formula & space group & case & functional & density of states within about 0.4 eV of the Fermi level [states/eV per atom] \\
\hline
intermetallic V$_7$Rh & Im-3m, No. 229 & Cu-on-Rh substitution, 1 in every 4 substituted & HSE06 & 0.964 \\